Computed values

tetragonal W-Rh-Al compound WRh₂Al [P4/mmm, no. 123]
functional: PET-MAD-S 1.6 (machine-learned potential)
B0: 215 GPa